DFT results

| Crystal | System | Theory | Remark | E_ads of the molecule (negative = bound) [eV] |
|---|---|---|---|---|
| a-SiO2 with a surface OH coverage of 4.1 per nm² | HfCl4 adsorbed on a full inhibitor layer of tris(dimethylamino)(methyl)silane (bound by SiMe(NMe2)3 + H* → SiC5H15N2* + C2H7N; 1.4 per nm²), less one molecule per cell,, surface cell area 1.45 nm² | HSE06-D3(BJ)//r²SCAN+rVV10 | not checked against measurements; one patch of a glass that a learned potential made; the slab has a lower form | -1.54 |
| a-Al2O3 with a surface OH coverage of 7.2 per nm² | tetrakis(dimethylamido)zirconium adsorbed, surface cell area 1.11 nm² | rev-vdW-DF2//r²SCAN+rVV10 | not checked against measurements; crowded by its periodic images; includes a surface proton's move; one patch of a glass that a learned potential made; the slab has a lower form | -1.84 |
| Ru(0001) (clean surface) | RuO4 adsorbed on a full inhibitor layer of acetic acid (bound by AcOH → C2H3O2* + ½ H2; 7.6 per nm²), less one molecule per cell,, surface cell area 1.57 nm² | rev-vdW-DF2//r²SCAN+rVV10 | not checked against measurements; its electronic state is in doubt | -3.53 |
| a-HfO2 with a surface OH coverage of 6.7 per nm² | butyltrihydroxysilane adsorbed, surface cell area 1.19 nm² | r²SCAN+rVV10 | not checked against measurements; one patch of a glass that a learned potential made | -1.96 |
| amorphous Si3N4 with 4.3 NH2 and 4.3 NH per 100 Å² of surface | dicarbonyl(cyclopentadienyl)(ethyl)ruthenium adsorbed on a full inhibitor layer of acetylacetone (enol) (bound by Hacac + NH2* → C5H7O2* + NH3; 3.4 per nm²), less one molecule per cell,, surface cell area 1.16 nm² | optB88-vdW//r²SCAN+rVV10 | not checked against measurements; one patch of a glass that a learned potential made; the slab has a lower form | -1.14 |
| Mo(110) (clean surface) | tricarbonyl(trimethylenemethane)ruthenium adsorbed on a full inhibitor layer of butanal (bound by butanal → C4H7O* + ½ H2; 5.9 per nm²), surface cell area 1.54 nm² | r²SCAN+rVV10 | not checked against measurements | -0.49 |
| bare Cu(111) | tricarbonyl(trimethylenemethane)ruthenium adsorbed on a full inhibitor layer of diethyl sulfide (bound by Et2S → C4H9S* + ½ H2; 2.7 per nm²), less one molecule per cell,, 1.48 nm² cell | rev-vdW-DF2//r²SCAN+rVV10 | not checked against measurements; the inhibitors move aside, over an unknown barrier | -0.22 |
| clean (100)-oriented TiN surface | Hf(NO3)4 adsorbed, surface cell area 1.16 nm² | r²SCAN+rVV10 | not checked against measurements; a lower, reacted state exists; the adsorbed molecule has a nearly broken bond | -5.56 |